At the harmonic transition-state theory on optB88-vdW//rev-vdW-DF2 level, dissociation of adsorbed Al(C$_{2}$H$_{5}$)$_{3}$I into Al(C$_{2}$H$_{5}$)$_{3}$* and I* on Al-terminated θ-CuAl$_{2}$(001) (remark: the same calculation in rev-vdW-DF2 missed its lab check on barriers; only an estimate, as no saddle converged) shows a log10 of the rate constant of the forward reaction in s⁻¹ at 200 °C of 7.8, a log10 of the rate constant of the forward reaction in s⁻¹ at 300 °C of 8.6, a log10 of the rate constant of the forward reaction in s⁻¹ at 400 °C of 9.2 and a log10 of the reverse rate coefficient in s⁻¹ per surface site at 300 °C, for unit coverages of the reacting species of 8.3.
According to harmonic transition-state theory on optB88-vdW//rev-vdW-DF2, the reaction of adsorbed NH$_{3}$ with adsorbed O to give adsorbed NH$_{2}$ and adsorbed OH on Mo(110) pre-covered with 10.7 O atoms per nm² (1.12 nm² cell) (remark: the same calculation in rev-vdW-DF2 missed its lab check on clean surfaces' barriers; the layer has a lower arrangement that the search missed; the layer rearranges into a higher form than its reference, and a lower one may exist) has a log10(k$_{f}$/s⁻¹) at 200 °C, per site at unit coverages of 0.3, a log10(k$_{f}$/s⁻¹) at 300 °C, per site at unit coverages of 2.4, a log10(k$_{f}$/s⁻¹) at 400 °C, per site at unit coverages of 3.9 and a log10 of the reverse rate coefficient in s⁻¹ per surface site at 300 °C, for unit coverages of the reacting species of 5.0.
According to harmonic transition-state theory on rev-vdW-DF2, the elementary step RuO(acac)* → RuO* + acac* over the Ru(10$\bar{1}$1) slab (acac: acetylacetonate) (remark: this method missed its lab check on barriers; DFT didn't follow the whole path) has a log10 of the rate constant of the forward reaction in s⁻¹ at 200 °C of 2.1, a log10 of the rate constant of the forward reaction in s⁻¹ at 300 °C of 4.2, a log10 of the rate constant of the forward reaction in s⁻¹ at 400 °C of 5.7 and a log10 of the reverse rate coefficient in s⁻¹ per surface site at 300 °C, for unit coverages of the reacting species of 2.8.
According to harmonic transition-state theory on RPBE//rev-vdW-DF2, the CH$_{3}$NH$_{2}$* fragmentation step giving CH$_{3}$* + NH$_{2}$* on a CoAl(110) slab with an Al/Co mixed termination has a log10 of the rate constant of the forward reaction in s⁻¹ at 200 °C of -8.8, a log10 of the rate constant of the forward reaction in s⁻¹ at 300 °C of -4.9, a log10 of the rate constant of the forward reaction in s⁻¹ at 400 °C of -2.1, a log10 of the reverse rate coefficient in s⁻¹ per surface site at 300 °C, for unit coverages of the reacting species of -6.8 and a log10 of the reactive uptake coefficient per gas-surface collision at T = 300 °C of -18.2.
According to harmonic transition-state theory on RPBE//rev-vdW-DF2, SiH$_{2}$* dissociation to SiH* + H* on Si-terminated PtSi(011) (cell axes ordered b < a < c) has a log10 of the rate constant of the forward reaction in s⁻¹ at 200 °C of 7.3, a log10 of the rate constant of the forward reaction in s⁻¹ at 300 °C of 8.3, a log10 of the rate constant of the forward reaction in s⁻¹ at 400 °C of 9.0 and a log10 of the reverse rate coefficient in s⁻¹ per surface site at 300 °C, for unit coverages of the reacting species of 4.8.
At the harmonic transition-state theory on optB88-vdW//rev-vdW-DF2 level, the dissociation of adsorbed AlHF into adsorbed AlF and H on Rh(111) (remark: the same calculation in rev-vdW-DF2 missed its lab check on barriers; a bond is so stretched that an adsorbate may be little more than its pieces) shows a log10 of the rate constant of the forward reaction in s⁻¹ at 200 °C of 13.0, a log10 of the rate constant of the forward reaction in s⁻¹ at 300 °C of 13.1 and a log10 of the rate constant of the forward reaction in s⁻¹ at 400 °C of 13.1.
At the harmonic transition-state theory on RPBE//rev-vdW-DF2 level, the reaction NO* → N* + O* on Al/Rh-terminated RhAl(110) shows a log10 of the rate constant of the forward reaction in s⁻¹ at 200 °C of 4.5, a log10 of the rate constant of the forward reaction in s⁻¹ at 300 °C of 5.8, a log10 of the rate constant of the forward reaction in s⁻¹ at 400 °C of 6.8 and a log10 of the reverse rate coefficient in s⁻¹ per surface site at 300 °C, for unit coverages of the reacting species of -8.4.
According to harmonic transition-state theory on RPBE//rev-vdW-DF2, the reaction CH2C(CH2)NH2* → CH2C(CH2)NH* + H* on Si-terminated CoSi2(111) has a log10 of the rate constant of the forward reaction in s⁻¹ at 200 °C of 4.2, a log10 of the rate constant of the forward reaction in s⁻¹ at 300 °C of 5.7, a log10 of the rate constant of the forward reaction in s⁻¹ at 400 °C of 6.8 and a log10 of the reverse rate coefficient in s⁻¹ per surface site at 300 °C, for unit coverages of the reacting species of 4.5.
At the harmonic transition-state theory on optB88-vdW//rev-vdW-DF2 level, the conversion of adsorbed C$_{2}$H$_{2}$ and adsorbed oxygen into adsorbed CHC and adsorbed OH on Ni(111) (remark: the same calculation in rev-vdW-DF2 missed its lab check on barriers) shows a log10(k$_{f}$/s⁻¹) at 200 °C, per site at unit coverages of -2.4, a log10(k$_{f}$/s⁻¹) at 300 °C, per site at unit coverages of 0.4, a log10(k$_{f}$/s⁻¹) at 400 °C, per site at unit coverages of 2.4 and a log10 of the reverse rate coefficient in s⁻¹ per surface site at 300 °C, for unit coverages of the reacting species of 4.5.
According to harmonic transition-state theory on r²SCAN+rVV10//rev-vdW-DF2, the reaction HCN* → CH* + N* on Si-terminated tetragonal MoSi2(112) precovered with 16.9 Si per nm² (1.24 nm² cell) (remark: the same calculation in rev-vdW-DF2 missed its lab check on clean surfaces' barriers; the surface itself rearranges; the layer rearranges into a lower form than its reference; the layer has a lower arrangement that the search missed; the barrier may be too high, as the path starts above the reactants' lowest state; counts from the reactant's rearranged layer; the top may be too high, as its layer is in a higher form than the reactant's) has a log10 of the rate constant of the forward reaction in s⁻¹ at 200 °C of -0.7, a log10 of the rate constant of the forward reaction in s⁻¹ at 300 °C of 1.7, a log10 of the rate constant of the forward reaction in s⁻¹ at 400 °C of 3.3 and a log10 of the reverse rate coefficient in s⁻¹ per surface site at 300 °C, for unit coverages of the reacting species of -2.1.
According to harmonic transition-state theory on r²SCAN+rVV10//rev-vdW-DF2, dissociation of adsorbed AlFI$_{2}$ into adsorbed AlI$_{2}$ and an adsorbed F atom on Al-terminated γ-TiAl(110) (remark: the same calculation in rev-vdW-DF2 missed its lab check on barriers; the slab's lower magnetic state isn't used) has a log10 of the rate constant of the forward reaction in s⁻¹ at 200 °C of 6.3, a log10 of the rate constant of the forward reaction in s⁻¹ at 300 °C of 7.5, a log10 of the rate constant of the forward reaction in s⁻¹ at 400 °C of 8.3, a log10 of the reverse rate coefficient in s⁻¹ per surface site at 300 °C, for unit coverages of the reacting species of 10.7 and a log10 of the reactive uptake coefficient per gas-surface collision at T = 300 °C of 0.0.
According to harmonic transition-state theory on r²SCAN+rVV10//rev-vdW-DF2, SiCl$_{2}$CH$_{3}$* → CH$_{3}$* + SiCl$_{2}$* on the Si-terminated TiSi(210) surface (b < c < a) (remark: the same calculation in rev-vdW-DF2 missed its lab check on barriers) has a log10 of the rate constant of the forward reaction in s⁻¹ at 200 °C of -2.0, a log10 of the rate constant of the forward reaction in s⁻¹ at 300 °C of 0.7, a log10 of the rate constant of the forward reaction in s⁻¹ at 400 °C of 2.5 and a log10 of the reverse rate coefficient in s⁻¹ per surface site at 300 °C, for unit coverages of the reacting species of 7.9.
At the harmonic transition-state theory on rev-vdW-DF2 level, *CHC → *CH + *C on δ-Ni$_{2}$Si(100) (Ni-terminated, cell axes b < a < c) (remark: this method missed its lab check on barriers) shows a log10 of the rate constant of the forward reaction in s⁻¹ at 200 °C of -6.7, a log10 of the rate constant of the forward reaction in s⁻¹ at 300 °C of -3.3, a log10 of the rate constant of the forward reaction in s⁻¹ at 400 °C of -1.0 and a log10 of the reverse rate coefficient in s⁻¹ per surface site at 300 °C, for unit coverages of the reacting species of 4.5.
According to harmonic transition-state theory on optB88-vdW//rev-vdW-DF2, I atom transfer from adsorbed AlH$_{2}$I to the Al-terminated Al$_{3}$Ta(110) surface, leaving AlH$_{2}$* (remark: the same calculation in rev-vdW-DF2 missed its lab check on barriers) has a log10 of the rate constant of the forward reaction in s⁻¹ at 200 °C of 7.8, a log10 of the rate constant of the forward reaction in s⁻¹ at 300 °C of 8.8, a log10 of the rate constant of the forward reaction in s⁻¹ at 400 °C of 9.4, a log10 of the reverse rate coefficient in s⁻¹ per surface site at 300 °C, for unit coverages of the reacting species of 11.6 and a log10 of the reactive uptake coefficient per gas-surface collision at T = 300 °C of 0.0.
According to harmonic transition-state theory on rev-vdW-DF2, the reaction MoO* → Mo* + O* on Mo/N-terminated β-Mo2N(001) (remark: this method missed its lab check on barriers; the saddle has no imaginary mode on a rigid slab) has a log10 of the rate constant of the forward reaction in s⁻¹ at 200 °C of 0.7, a log10 of the rate constant of the forward reaction in s⁻¹ at 300 °C of 2.9, a log10 of the rate constant of the forward reaction in s⁻¹ at 400 °C of 4.4 and a log10 of the reverse rate coefficient in s⁻¹ per surface site at 300 °C, for unit coverages of the reacting species of 9.2.
At the harmonic transition-state theory on r²SCAN+rVV10//rev-vdW-DF2 level, the reaction Ti(CH3)2Cp2* → Ti(cyclo[CCHCHCHCH])(CH3)2(Cp)* + H* on Si-terminated C54-TiSi2(111) (remark: the same calculation in rev-vdW-DF2 missed its lab check on barriers) shows a log10 of the rate constant of the forward reaction in s⁻¹ at 200 °C of 0.9, a log10 of the rate constant of the forward reaction in s⁻¹ at 300 °C of 2.7, a log10 of the rate constant of the forward reaction in s⁻¹ at 400 °C of 3.9, a log10 of the reverse rate coefficient in s⁻¹ per surface site at 300 °C, for unit coverages of the reacting species of -0.4 and a log10 of the reactive uptake coefficient per gas-surface collision at T = 300 °C of -8.9.
At the harmonic transition-state theory on optB88-vdW//rev-vdW-DF2 level, cyclo[CH$_{2}$CH$_{2}$CH$_{2}$CH$_{2}$CH$_{2}$]* ⟶ cyclo[CH$_{2}$CH$_{2}$CH$_{2}$CH$_{2}$CH]* + H* on Mo$_{3}$Si(110) with Si termination (remark: the same calculation in rev-vdW-DF2 missed its lab check on barriers; the barrier may be too low, as DFT didn't follow the whole path) shows a log10 of the rate constant of the forward reaction in s⁻¹ at 200 °C of 0.6, a log10 of the rate constant of the forward reaction in s⁻¹ at 300 °C of 2.5, a log10 of the rate constant of the forward reaction in s⁻¹ at 400 °C of 3.8, a log10 of the reverse rate coefficient in s⁻¹ per surface site at 300 °C, for unit coverages of the reacting species of 5.1 and a log10 of the reactive uptake coefficient per gas-surface collision at T = 300 °C of -8.8.
At the harmonic transition-state theory on optB88-vdW//rev-vdW-DF2 level, the surface step WF$_{6}$* + Si* ⟶ WF$_{5}$* + SiF* on tetragonal WSi$_{2}$(112) terminated by Si (remark: the same calculation in rev-vdW-DF2 missed its lab check on barriers; DFT didn't follow the whole path) shows a log10(k$_{f}$/s⁻¹) at 200 °C, per site at unit coverages of 1.5, a log10(k$_{f}$/s⁻¹) at 300 °C, per site at unit coverages of 3.4 and a log10(k$_{f}$/s⁻¹) at 400 °C, per site at unit coverages of 4.8.
At the harmonic transition-state theory on RPBE//rev-vdW-DF2 level, the reaction TiI4* → TiI3* + I* on Al-terminated Al3Ti(110) shows a log10 of the rate constant of the forward reaction in s⁻¹ at 200 °C of 12.1, a log10 of the rate constant of the forward reaction in s⁻¹ at 300 °C of 12.1, a log10 of the rate constant of the forward reaction in s⁻¹ at 400 °C of 12.2, a log10 of the reverse rate coefficient in s⁻¹ per surface site at 300 °C, for unit coverages of the reacting species of 9.6 and a log10 of the reactive uptake coefficient per gas-surface collision at T = 300 °C of 0.0.
At the harmonic transition-state theory on rev-vdW-DF2 level, the reaction SiCl* + H* → HCl* + Si* on Ir(111) (remark: this method missed its lab check on barriers) shows a log10(k$_{f}$/s⁻¹) at 200 °C, per site at unit coverages of -5.5, a log10(k$_{f}$/s⁻¹) at 300 °C, per site at unit coverages of -2.3, a log10(k$_{f}$/s⁻¹) at 400 °C, per site at unit coverages of 0.0 and a log10 of the reverse rate coefficient in s⁻¹ per surface site at 300 °C, for unit coverages of the reacting species of 11.1.
According to harmonic transition-state theory on r²SCAN+rVV10//rev-vdW-DF2, the Al(C$_{2}$H$_{5}$)$_{2}$Cl* fragmentation step giving Al(C$_{2}$H$_{5}$)Cl* + C$_{2}$H$_{5}$* on an Al$_{3}$Sc(111) slab with an Al/Sc mixed termination (remark: the same calculation in rev-vdW-DF2 missed its lab check on barriers) has a log10 of the rate constant of the forward reaction in s⁻¹ at 200 °C of 7.3, a log10 of the rate constant of the forward reaction in s⁻¹ at 300 °C of 8.1, a log10 of the rate constant of the forward reaction in s⁻¹ at 400 °C of 8.8, a log10 of the reverse rate coefficient in s⁻¹ per surface site at 300 °C, for unit coverages of the reacting species of 6.8 and a log10 of the reactive uptake coefficient per gas-surface collision at T = 300 °C of 0.0.
At the harmonic transition-state theory on r²SCAN+rVV10//rev-vdW-DF2 level, the reaction Hhfac* → hfac* + H* on Cu(111) (Hhfac: hexafluoroacetylacetone (enol), hfac: hexafluoroacetylacetonate) (remark: the same calculation in rev-vdW-DF2 missed its lab check on barriers) shows a log10 of the rate constant of the forward reaction in s⁻¹ at 200 °C of 8.3, a log10 of the rate constant of the forward reaction in s⁻¹ at 300 °C of 9.2, a log10 of the rate constant of the forward reaction in s⁻¹ at 400 °C of 9.8, a log10 of the reverse rate coefficient in s⁻¹ per surface site at 300 °C, for unit coverages of the reacting species of 3.5 and a log10 of the reactive uptake coefficient per gas-surface collision at T = 300 °C of -2.6.
At the harmonic transition-state theory on RPBE//rev-vdW-DF2 level, the reaction Ni(iPr-amd)* → Ni* + iPr-amd* on Al/Ni-terminated NiAl(110) (iPr-amd: N,N'-diisopropylacetamidinate) shows a log10 of the rate constant of the forward reaction in s⁻¹ at 200 °C of -1.8, a log10 of the rate constant of the forward reaction in s⁻¹ at 300 °C of 0.6, a log10 of the rate constant of the forward reaction in s⁻¹ at 400 °C of 2.3 and a log10 of the reverse rate coefficient in s⁻¹ per surface site at 300 °C, for unit coverages of the reacting species of 5.3.
According to harmonic transition-state theory on optB88-vdW//rev-vdW-DF2, the reaction SiF3I* → SiF2I* + F* on Si-terminated NiSi2(111) (remark: the same calculation in rev-vdW-DF2 missed its lab check on barriers; the path may rise further; only an estimate, as no saddle converged) has a log10 of the rate constant of the forward reaction in s⁻¹ at 200 °C of 7.4, a log10 of the rate constant of the forward reaction in s⁻¹ at 300 °C of 8.2, a log10 of the rate constant of the forward reaction in s⁻¹ at 400 °C of 8.8, a log10 of the reverse rate coefficient in s⁻¹ per surface site at 300 °C, for unit coverages of the reacting species of 2.0 and a log10 of the reactive uptake coefficient per gas-surface collision at T = 300 °C of -4.6.
According to harmonic transition-state theory on rev-vdW-DF2, the dissociation of adsorbed SiHCl$_{2}$ into adsorbed SiCl$_{2}$ and adsorbed H on the Ru/Si-terminated (110) surface of CsCl-type RuSi (remark: this method missed its lab check on barriers) has a log10 of the rate constant of the forward reaction in s⁻¹ at 200 °C of 9.5, a log10 of the rate constant of the forward reaction in s⁻¹ at 300 °C of 10.2, a log10 of the rate constant of the forward reaction in s⁻¹ at 400 °C of 10.8 and a log10 of the reverse rate coefficient in s⁻¹ per surface site at 300 °C, for unit coverages of the reacting species of 10.7.
At the harmonic transition-state theory on r²SCAN+rVV10//rev-vdW-DF2 level, CH$_{3}$C(C)CH* → CH$_{2}$C(C)CH* + H* on the N-terminated ε-TaN(10$\bar{1}$1) surface (remark: the same calculation in rev-vdW-DF2 missed its lab check on barriers) shows a log10 of the rate constant of the forward reaction in s⁻¹ at 200 °C of 0.5, a log10 of the rate constant of the forward reaction in s⁻¹ at 300 °C of 2.5, a log10 of the rate constant of the forward reaction in s⁻¹ at 400 °C of 3.9 and a log10 of the reverse rate coefficient in s⁻¹ per surface site at 300 °C, for unit coverages of the reacting species of 1.2.
According to harmonic transition-state theory on optB88-vdW//rev-vdW-DF2, the Co(CH$_{2}$CHCH$_{2}$)(CO)* fragmentation step giving Co(CH$_{2}$CHCH$_{2}$)* + CO* on a CoSi(100) slab with an Co/Si mixed termination (remark: the same calculation in rev-vdW-DF2 missed its lab check on barriers) has a log10 of the rate constant of the forward reaction in s⁻¹ at 200 °C of 10.1, a log10 of the rate constant of the forward reaction in s⁻¹ at 300 °C of 10.8, a log10 of the rate constant of the forward reaction in s⁻¹ at 400 °C of 11.2 and a log10 of the reverse rate coefficient in s⁻¹ per surface site at 300 °C, for unit coverages of the reacting species of 8.6.
At the harmonic transition-state theory on optB88-vdW//rev-vdW-DF2 level, the conversion of adsorbed CH$_{3}$C(CH$_{3}$)N and adsorbed oxygen into adsorbed CH$_{3}$C(CH$_{2}$)N and adsorbed OH on Co(0001) (remark: the same calculation in rev-vdW-DF2 missed its lab check on barriers) shows a log10(k$_{f}$/s⁻¹) at 200 °C, per site at unit coverages of 3.0, a log10(k$_{f}$/s⁻¹) at 300 °C, per site at unit coverages of 4.7, a log10(k$_{f}$/s⁻¹) at 400 °C, per site at unit coverages of 5.9 and a log10 of the reverse rate coefficient in s⁻¹ per surface site at 300 °C, for unit coverages of the reacting species of 8.2.
According to harmonic transition-state theory on optB88-vdW//rev-vdW-DF2, the reaction WOCl4* + SiH3* → WOCl3* + SiH3Cl* on W(110) (remark: the same calculation in rev-vdW-DF2 missed its lab check on barriers) has a log10(k$_{f}$/s⁻¹) at 200 °C, per site at unit coverages of 5.4, a log10(k$_{f}$/s⁻¹) at 300 °C, per site at unit coverages of 6.7, a log10(k$_{f}$/s⁻¹) at 400 °C, per site at unit coverages of 7.6 and a log10 of the reverse rate coefficient in s⁻¹ per surface site at 300 °C, for unit coverages of the reacting species of 2.8.